First-principles data

a shorted capacitor of polar (Pca21) ZrO2 (001) between Mo(110) electrodes, 8 cation planes thick, bcc Mo strained to fit the film, abrupt single-domain model, polarization counted from cubic fluorite, with 1/2 O removed and 1/2 F added for each outermost cation at its top interface, polarized toward the top interface | TASK on r²SCAN+rVV10 geometries (remark: not checked against measurements) | internal electric field along the film normal (positive along the polarization) 1.1 MV/cm
(0001)-oriented wurtzite-type Al0.67Sc0.33N between Ru(0001) electrodes at zero bias, 8 cation planes thick, ordered alloy with zigzag chains of the rarer cation, hcp Ru strained to fit the film, abrupt single-domain model, with 1/3 N added for each outermost cation at its top interface, polarized toward the top interface | r²SCAN+rVV10 (remark: not checked against measurements) | internal electric field along the film normal (positive along the polarization) 2.8 MV/cm
MFM capacitor at V = 0 (film: Pca21 ZrO2 (001), both electrodes: W (110)), 8 cation planes thick, bcc W strained to fit the film, abrupt single-domain model, polarization counted from cubic fluorite, with 1/2 N added for each outermost cation at its top interface, polarized away from the top interface | PBEsol on r²SCAN+rVV10 geometries (remark: not checked against measurements) | internal electric field along the film normal (positive along the polarization) 2.2 MV/cm
MFM capacitor at 0 V (ferroelectric: Pca21 Hf0.5Zr0.5O2 (111), both electrodes: Rh (111)), 6 cation planes thick, ordered alloy, fcc Rh strained to fit the film, abrupt single-domain model, polarization counted from cubic fluorite, with 1/2 O removed for each outermost cation at its top interface, polarized away from the top interface | r²SCAN+rVV10 (remark: not checked against measurements) | internal electric field along the film normal (positive along the polarization) 2.4 MV/cm
a shorted capacitor of wurtzite AlN (0001) between Pt(111) electrodes, 8 cation planes thick, fcc Pt strained to fit the film, abrupt single-domain model, with 2/3 N added for each outermost cation at its top interface, polarized away from the top interface | LDA on r²SCAN+rVV10 geometries (remark: not checked against measurements; an electrode reconstructed) | internal electric field along the film normal (positive along the polarization) -1.8 MV/cm
shorted FeCAP made of (001)-oriented Pca21 Hf0.5Zr0.5O2 and (111)-oriented, nitrogen-terminated TiN electrodes, 8 cation planes thick, ordered alloy, rock-salt TiN strained to fit the film, abrupt single-domain model, polarization counted from cubic fluorite, with 1/2 O added and 1/2 H added for each outermost cation at its top interface, polarized toward the top interface | TASK on r²SCAN+rVV10 geometries (remark: not checked against measurements; an electrode reconstructed) | internal electric field along the film normal (positive along the polarization) 1.6 MV/cm
a shorted capacitor of polar (Pca21) Hf0.5Zr0.5O2 (001) between Mo(110) electrodes, 8 cation planes thick, ordered alloy, bcc Mo strained to fit the film, abrupt single-domain model, polarization counted from cubic fluorite, with Pt in place of the metal of the electrode's first plane at its top interface, polarized toward the top interface | r²SCAN+rVV10 (remark: not checked against measurements; an electrode reconstructed) | internal electric field along the film normal (positive along the polarization) 7.9 MV/cm
a shorted capacitor of wurtzite Al0.67Sc0.33N (0001) between Mo(110) electrodes, 8 cation planes thick, ordered alloy with zigzag chains of the rarer cation, bcc Mo strained to fit the film, single domain, with 1/3 O added for each outermost cation at its top interface, polarized away from the top interface | TASK on r²SCAN+rVV10 geometries (remark: not checked against measurements; an interface reacted) | internal electric field along the film normal (positive along the polarization) -0.2 MV/cm
wurtzite Al0.67Sc0.33N(0001) film sandwiched between two Pt(111) electrodes under short-circuit boundary conditions, 8 cation planes thick, ordered alloy with zigzag chains of the rarer cation, fcc Pt strained to fit the film, abrupt single-domain model, with Hf in place of all the outermost cations at its top interface, polarized away from the top interface | LDA on r²SCAN+rVV10 geometries (remark: not checked against measurements) | internal electric field along the film normal (positive along the polarization) -2.9 MV/cm
wurtzite-type Al0.75Y0.25N(0001) capacitor with Hf-terminated HfN(111) electrodes at zero bias, 8 cation planes thick, ordered alloy with zigzag chains of the rarer cation, rock-salt HfN strained to fit the film, abrupt single-domain model | TASK on r²SCAN+rVV10 geometries (remark: not checked against measurements) | internal electric field along the film normal (positive along the polarization) 2.9 MV/cm
MFM capacitor at 0 V (ferroelectric: Pca21 Hf0.5Zr0.5O2 (111), both electrodes: Pt (111)), 6 cation planes thick, ordered alloy, fcc Pt strained to fit the film, abrupt single-domain model, polarization counted from cubic fluorite, with 1/2 H added for each outermost cation at its top interface, polarized toward the top interface | RPBE on r²SCAN+rVV10 geometries (remark: not checked against measurements; an electrode reconstructed) | internal electric field along the film normal (positive along the polarization) -1.4 MV/cm
HfO2(001) thin-film capacitor (monoclinic P21/c phase, Rh(110) electrodes, short-circuited), 8 cation planes thick, clamped to the polar phase's lattice, twofold axis a along the polar phase's long axis, fcc Rh strained to fit the film, abrupt single-domain model | LDA on r²SCAN+rVV10 geometries (remark: not checked against measurements) | through-thickness electric field in the film (absolute value) 0.0 MV/cm
MFM capacitor at V = 0 (film: Pca21 Hf0.5Zr0.5O2 (111), both electrodes: Ru (0001)), 6 cation planes thick, ordered alloy, hcp Ru strained to fit the film, abrupt single-domain model, polarization counted from cubic fluorite, with Sc in place of all the outermost cations and 1/2 O removed for each outermost cation at its top interface, polarized away from the top interface | PBEsol on r²SCAN+rVV10 geometries (remark: not checked against measurements) | internal electric field along the film normal (positive along the polarization) -1.3 MV/cm
short-circuited capacitor of tetragonal P4mm BaTiO3 (001) between a SrO-terminated SrRuO3(001) bottom electrode and a SrO-terminated SrVO3(001) top electrode, 17 cation planes thick, ending in TiO2, cubic perovskite SrRuO3 and cubic perovskite SrVO3 strained to fit the film, abrupt single-domain model, polarized away from the top interface | RPBE on r²SCAN+rVV10 geometries (remark: not checked against measurements; sensitive to spin; a band edge is near the Fermi level in r2SCAN+rVV10, so carriers may spill into the film) | internal electric field along the film normal (positive along the polarization) -1.2 MV/cm
MFM capacitor at 0 V (ferroelectric: Pca21 Hf0.5Zr0.5O2 (111), both electrodes: Ir (111)), 6 cation planes thick, ordered alloy, fcc Ir strained to fit the film, abrupt single-domain model, polarization counted from cubic fluorite, with 1/2 O removed and 1/2 N added for each outermost cation at its top interface, polarized away from the top interface | LDA on r²SCAN+rVV10 geometries (remark: not checked against measurements) | internal electric field along the film normal (positive along the polarization) 1.7 MV/cm
short-circuited capacitor of tetragonal P4mm KNbO3(001) with Co-terminated CoAl(001) electrodes, 16 cation planes thick, ending in NbO2 below and KO above, CsCl-type CoAl strained to fit the film, abrupt single-domain model, polarized toward the top interface, reached by spontaneous reversal from the opposite polarity | r²SCAN+rVV10 (remark: not checked against measurements; sensitive to the k-mesh; carriers spilled into the film in r2SCAN+rVV10, so barriers and fields reflect a pinned band edge, not the interface) | internal electric field along the film normal (positive along the polarization) -1.9 MV/cm